First-principles data

At the r2SCAN level, monoclinic Ba8Bi2O11 in P21/c shows an energy of formation of -2.43 eV/atom. According to r2SCAN+rVV10, monoclinic PoTe5Y4 in Cm has a shear modulus of 24 GPa and a Young's modulus of 58 GPa. According to r2SCAN, orthorhombic As2O9Zr2 in Cmce has a net moment of 0.00 μB/atom. According to r2SCAN, monoclinic As7Ga8Sb in C2 has an energy of formation of -0.41 eV/atom. According to r2SCAN, cubic Cu2Te4W in I-43m has a net moment of 0.00 μB/atom. According to r2SCAN+rVV10, a neutral Zn vacancy in Rb2CdZnH2Te2 in Pmc21 (Zn-rich) has a defect formation energy of 1.49 eV. According to r2SCAN, tetragonal F2MgSb2Sr2Zn in P-4m2 has a volume of 22.6 Å³/atom. According to r2SCAN, a monoclinic O2P6Sr11(001) slab in C2 has an ionization energy of 3.02 eV. At the r2SCAN+rVV10 level, hexagonal Al3CsLi2Zn10 in P-62m shows a density of 5.04 g/cm³, an energy above competing phases of 54 meV/atom, a cohesive energy of 2.05 eV/atom and a states at Fermi level of 0.14 per eV per atom. At the r2SCAN level, trigonal NiPt2Sc3 in P-3m1 shows a volume of 17.1 Å³/atom. According to r2SCAN, Ag2PO3F in C2/c has a bulk modulus of 56 GPa. According to an optimally tuned hybrid (PBE-based, with a spin-orbit correction), monoclinic Bi3S6Sb in Pc has a calculated excess of the least direct gap over the band gap, by the optimally tuned hybrid of 0.06 eV. At the r2SCAN level, rhombohedral Cd5Ga5N8Zr16 in R3m shows an energy of formation of -1.12 eV/atom. At the r2SCAN level, the (21-31) surface of HfCo3B2 in P6/mmm (no spin) shows a surface energy of 3.02 J/m2. According to r2SCAN+rVV10, the (100) surface of BaCuSi in P213 has a work function of 2.97 eV. At the HSEsol level, tetragonal Be7Cu16Ge8PbTe32 in P-4 shows a net moment of 0.00 μB/atom.